Computed values

| Formula | Case | Method | Remark | Stable charge with the Fermi level at the VBM of 4H-SiC [e] | Stable charge with the Fermi level at the CBM of 4H-SiC [e] |
|---|---|---|---|---|---|
| C on Si's site with added F near the interface of nitrided SiO2 on the polar faces of 4H-SiC | 3.2 Å into 4H-SiC from interface 1, Si face (0001) of 4H-SiC against nitrided SiO2 | r2SCAN meta-GGA | one site in one model; shallow levels aren't counted; the passivant doesn't stay bonded at the defect | 1 | -1 |